First-principles data

| crystal | system | theory | remark | result |
|---|---|---|---|---|
| amorphous Ga2O3 | H atom (neighbours Ga at 1.72 Å (which has 5 O), Ga at 1.75 Å (4 O); nearest O at 2.35 and 2.43 Å) at interstitial H (charge -1; as H on metal; nearest metals Ga at 1.7 Å, Ga at 1.8 Å, Ga at 2.6 Å, Ga at 3.2 Å and Ga at 3.4 Å) | LAK on r²SCAN geometries | such values missed their lab check, which had only other elements; a learned potential made the glass; usually not the lowest form at this charge | NQCC C_Q for ²H -0.045 MHz; quadrupole asymmetry parameter η 0.89 |
| H at an interstitial site in amorphous InGaZnO4 formed by cooling at 3 K/ps | 168-atom sample no. 5, Fermi level at the conduction band minimum, against ½H2 | DD-PBE0 | a learned potential made the glass; not checked against measurements; includes a lasting rearrangement of the glass | energy of formation at the most favourable site as a hydroxyl group with two neighbouring trapped electrons (charge -1) 0.11 eV |
| amorphous oxide of Ga and Zn in the atomic ratio 1:5 | Zn atom (with a share of the trapped electrons; neighbours O at 1.92 and 2.00 Å; nearest metal Ga at 2.34 Å; 4.21 Å from the defect) at an O vacancy holding one H (charge -1; as H on metal; the missing O was bonded to 2 Ga and 1 Zn; nearest metals Ga at 1.7 Å, Zn at 1.8 Å, Ga at 2.5 Å, Zn at 3.1 Å and Zn at 3.3 Å) | r²SCAN ΔSCF | not checked against measurements; a learned potential made the glass; metals trap two of the electrons, and in HSE06 such forms are almost never as stable as charge +1; without the cell's charged background, about 0.2 eV higher per unit of positive charge | XPS chemical shift ΔE_b of the Zn 2p level relative to its mean in the defect-free film 0.61 eV |
| NH3* + F* → NH2* + HF* on the Si-terminated (10-11) surface of hexagonal MoSi2 | - | r²SCAN+rVV10//rev-vdW-DF2 | not checked against measurements | ΔE_rxn (species adsorbed separately) 0.79 eV |
| amorphous oxide of In and Ga in the atomic ratio 1:1 | In atom (bonded to 6 O at 2.11 to 2.44 Å), defect-free, quenched sample 4 | LAK on r²SCAN geometries | such values missed their lab check, which had only other elements; a learned potential made the glass | ¹¹⁵In quadrupolar coupling constant C_Q 209 MHz |
| isolated H adatom on Cu(100) | - | r²SCAN+rVV10 | this method missed its lab check on barriers | E_a for hopping along the fast-diffusion direction 0.128 eV |
| gaseous Si(NMe2)3(StBu) | - | PBE0-D3(BJ) | - | dipole moment of the molecule, μ 1.65 D; HOMO energy level -5.97 eV; calculated HOMO/LUMO gap, ΔE_H-L 5.70 eV; zero-point vibrational energy 982.4 kJ mol⁻¹; molar entropy under standard conditions of pressure, 298 K 620 J/(mol K); harmonic ν̃ of the most intense IR band 2982 cm^-1 |
| Si(111), each top Si atom capped by one Cl, after adsorption of 10.4 Cl nm⁻² | reaction Cl(g) → Cl(surface), 1.15 nm² cell | rev-vdW-DF2//r²SCAN+rVV10 | r2SCAN+rVV10 missed its lab check on metals; a rebuilt layer, which a real surface needn't reach | coverage-averaged reaction energy, 0 → this coverage -2.78 eV |